[HSE06] PbCaBa2O [P4/mmm, #123]: computed band-gap energy = 0.00 eV